[DFT (PBEsol)] anatase (TiO2), La_i migration, path: the lowest for long-range travel within one plane, charge +3 (remark: a rival form or path lies close; not checked against measurements): migration volume (positive if pressure raises the barrier) = -8.7 Å3, dE_m/dε for in-plane biaxial strain, (001) plane (ε > 0 in tension) = -4 meV/%, lowest (signed) strain coefficient of the migration energy among orientations, under uniaxial tension along [100] = -48 meV/%, maximum strain derivative of the migration barrier over orientations, uniaxial stress along [100] (tensile strain positive) = 44 meV/%